## CoNi5Cu4 [P4/mmm], -1.6% uniaxial strain along [100]
EAM (force field) results
strain energy per atom: 2.008 meV/atom
uniaxial tensile stress (negative in compression): -3.662 GPa

## Au2InSn [Pm], Pm order with 0% unlike pairs
DFT-PBEsol results
density of electronic states g(E) within roughly 0.4 eV on either side of the Fermi level: 0.384 states/eV per atom